Calculated properties

[PBEsol] Bi2Ga2In3 (space group C2/m, monoclinic): volume per atom = 26.5 A^3/atom
[r2SCAN+D3(BJ)-ATM] GaFrO2 (space group I-42d, tetragonal), -3.6% (001) biaxial strain: volume per atom = 18.0 A^3/atom
[r2SCAN+D3(BJ)-ATM] Sn3Si5GeC3 (space group Cm): volume per atom = 18.1 A^3/atom
[MACE-MPA-0 (machine-learned potential)] Pd3Se2 (space group R32), at 7.5 GPa: volume per atom = 17.6 A^3/atom
[GFN1-xTB (tight binding)] TiSi4C5 (space group P3m1, trigonal): volume per atom = 11.3 A^3/atom
[WC] Cd2PdRb2Cl8 (space group C2/m, monoclinic): volume per atom = 26.2 A^3/atom
[HSE12] Al3CuRu2 (space group P4/mmm, tetragonal): volume per atom = 13.1 A^3/atom
[MACE-MPA-0 (machine-learned potential)] VTiTa3N5 (space group P3m1, trigonal): volume per atom = 10.3 A^3/atom
[LDA] Hf2CsN3 (space group P-3m1, trigonal): volume per atom = 14.6 A^3/atom
[PET-OMAD-S (machine-learned potential)] PbSnSSe (space group Pmm2): volume per atom = 26.5 A^3/atom
[PBEsol] BiAuCa2 (space group Immm, orthorhombic): volume per atom = 26.2 A^3/atom
[PBEsol] Hf3MgN4 (space group Pm-3m, cubic): volume per atom = 11.1 A^3/atom
[PET-MAD-S 1.6 (machine-learned potential)] Al2RuTi3N2 (space group P3m1, trigonal): volume per atom = 13.0 A^3/atom
[r2SCAN+rVV10] PtLaAs (space group I41md, tetragonal): volume per atom = 22.5 A^3/atom
[HSEsol+SOC] GaV6Sb (space group Pm-3, cubic): volume per atom = 13.6 A^3/atom
[HSE06] FeSi-type ruthenium monosilicide (space group P213, cubic), ε_[001] = +1.5%, uniaxial: volume per atom = 12.9 A^3/atom
[vdW-DF2] ilmenite cadmium metastannate (space group R-3, rhombohedral): volume per atom = 14.3 A^3/atom
[r2SCAN] SrYAlGa3 (space group R3m): volume per atom = 20.9 A^3/atom
[MS-B86bl] Ti4CuInC2 (space group P-6m2): volume per atom = 14.0 A^3/atom
[PET-MAD-S 1.6 (machine-learned potential)] AlIn6AsSb6 (space group Imm2, orthorhombic): volume per atom = 33.0 A^3/atom
[MACE-MPA-0 (machine-learned potential)] Cr4TaTi (space group F-43m, cubic), -1% (110) biaxial strain: volume per atom = 13.6 A^3/atom
[rev-vdW-DF2] Al2LuSi2 (space group P-3m1, trigonal), +1.6% (0001) biaxial strain: volume per atom = 19.6 A^3/atom
[PBEsol] Mo6Ta (space group R-3m, rhombohedral), -2% (0001) biaxial strain: volume per atom = 15.3 A^3/atom
[LDA] Cu2SiS3 (space group Imm2, orthorhombic): volume per atom = 16.7 A^3/atom